{"formula": "Na2CrO2", "sg": "P-3m1, No. 164", "xc": "r2SCAN", "K_0 [GPa]": 66}
{"formula": "CoSn-type PtTl", "xc": "r2SCAN", "K_0 [GPa]": 113}